Within RPBE//rev-vdW-DF2, Me-amd adsorbed on Si-terminated NiSi2(111) (Me-amd: N,N'-dimethylacetamidinate) (remark: the same calculation in rev-vdW-DF2 missed its lab check) is found to have a formation energy E$_{f}$ with respect to gaseous CH$_{4}$, NH$_{3}$ and H$_{2}$ of 4.90 eV.

Within DFT (r2SCAN), one impact of a neutral 25 eV Ar atom on rearranged form of amorphous SiO2 with F (incident along the normal, on a line that passes 0.56 Å from F 1.4 Å below the top and 0.92 Å from Si 2.3 Å below the top, slab at 0 K) (remark: not checked against measurements; one trajectory, not a mean; a learned potential made the glass) is found to have an energy of the relaxed post-impact slab and all outgoing species at rest, relative to the initial slab plus the isolated projectile of 3.64 eV.

a substitutional fluorine impurity (F_O) in an amorphous oxide of In and Zn in the atomic ratio 1:5 (at an O site with original bond lengths of 1.96, 1.98 and 2.00 Å (Zn–O) and 2.23 Å (In–O)) was studied in DFT (r2SCAN) (remark: a learned potential made the glass; not checked against measurements; one site in one model; in a larger cell the conduction band may take its electrons), where its E$_{CBM}$ - E(−1/+1) equals -1.23 eV.

The reaction Si-N + HF → Si-F + H-N of one molecule with one Si-N bond in amorphous SiOCN network in which 11% of the atoms are hydrogen (simulation cell Si$_{40}$O$_{40}$N$_{18}$C$_{10}$H$_{14}$) (at one 1.77 Å bond picked as typical, with the attacked Si bonded to 1 O, 2 N and 1 C, and the leaving N to 3 Si at angles of 107° and 122° to the bond, in the product) was studied in r²SCAN+rVV10 (remark: the glass is a bond-switching model; the molecule splits at another bond first; the attacked bond doesn't fully break), where its separation between the Si under attack and the departing N equals 1.97 Å, its Si–F distance (attacked atom to the molecule's F) equals 1.74 Å, its distance between the F of the molecule and the transferred H equals 2.14 Å and its leaving N–transferred H separation equals 1.03 Å.

the aqueous cleavage of the Si-O bond of Si(OSiH3)2(CH3)-OSiH3 (a cluster model of a low-k organosilicate) by acetic acid (3 additional explicit water molecules, 1 M etchant, direct pathway without adduct formation) was studied in r²SCAN-D4/SMD//B3LYP-D4 (remark: this method missed its lab check), where its Gibbs free energy of activation ΔG‡ at 25 °C for the greatest climb from the reactants or any previously reached minimum equals 85.8 kJ/mol and its decadic logarithm of the Eyring–Polanyi rate per bond in s⁻¹ at 25 °C with etchant at 1 mol dm⁻³ equals -2.2.

gaseous SbHBr2⁺ (doublet, rearranged, cation of: dibromohydridoantimony) was studied in ωB97X-D3(BJ), where its r(Sb-H) equals 3.239 Å and its shortest Sb–Br interatomic distance equals 2.401 Å.

Within r²SCAN+rVV10, the ligand transfer F* + SiHCl(CH3)2 → Cl* + SiHF(CH3)2, which hands Cl to a top Ga atom (originally bonded to 3 F and 2 O) on fluorinated β-Ga2O3(010), with 11.6 F per nm² (1.37 nm² cell) (remark: not checked against measurements; includes a rearrangement after desorption; the ligand ends on another atom; the surface is metastable, as it has a lower form) is found to have a product desorption energy of -0.09 eV.

Within CCSD(T) with measured sublimation enthalpies and rev-vdW-DF2's formation energy of the solid, the reaction Nb(N(CH3)2)5(g) + 2 SiHCl3(g) → NbSi2(s) + 5 CH3NCH2(g) + 1/2 H2(g) + 6 HCl(g) is found to have an enthalpy change of the reaction at 298 K of 8.04 eV.

A Ga atom (with a share of the trapped electrons; neighbours O at 1.82, 1.83 and 1.91 Å; nearest metal Ga at 2.48 Å; 3.33 Å from the defect) at an O vacancy holding one H (charge -1; as H on metal; the missing O was bonded to 1 In, 1 Ga and 1 Zn; nearest metals Zn at 1.9 Å, In at 2.2 Å, Ga at 2.4 Å, Ga at 3.0 Å and Ga at 3.4 Å) in non-crystalline In–Ga–Zn oxide with [In]:[Ga]:[Zn] = 2:1:1 was studied in DFT (r2SCAN) (remark: not checked against measurements; a learned potential made the glass; metals trap two of the electrons, and in HSE06 such forms are almost never as stable as charge +1; includes a lasting rearrangement of the glass; without the cell's charged background, about 0.2 eV higher per unit of positive charge; with the core hole its sign may differ), where its Ga 1s binding energy shift without final-state effects, relative to the Ga average in the defect-free film equals -0.13 eV and its initial-state ΔBE(Ga 1s) vs. the same atom without the defect equals 0.03 eV.

P-doped SiGe (F-43m, 7.3×10²⁰ cm⁻³, 3.12% of Ge sites substituted) (long-range-ordered alloy, regularly spaced neutral dopants, constrained to the pristine r2SCAN cell, no SO coupling) was studied in LAK on r²SCAN geometries (remark: the same calculation in HSE06 missed its lab check), where its calculated bandgap shift upon doping, measured between the host-like band edges equals -0.014 eV.

wurtzite-type GaN with zinc substituted on 8.33% and niobium on 4.17% of the cation sites (no applied stress, one SQS realization with cell contents Ga$_{42}$Zn$_{4}$Nb$_{2}$N$_{48}$) was studied in hybrid DFT (HSE06) (remark: not checked against measurements), where its longitudinal bulk acoustic wave velocity along the c axis, open circuit equals 7.83 km/s.

Within r²SCAN on r²SCAN+rVV10 geometries, a freestanding (101)-oriented tetragonal HfO$_{2}$ (P42/nmc) thin film with a thickness of 5 cation layers (uncapped and unpassivated, modeled in a 2×1 cell, hkl referred to a 3.6 × 3.6 × 5.2 Å unit cell) (remark: not checked against measurements) is found to have a surface formation energy (mean of both faces) of 1.31 J m⁻², an energy measured from that of the bulk P21/c monoclinic structure of 514.5 meV per cation, an E(parent bulk) − E(monoclinic P21/c bulk) of 147.5 meV per cation and a vacuum-level difference ΔE$_{vac}$ between the two sides (absolute value) of 0.00 eV.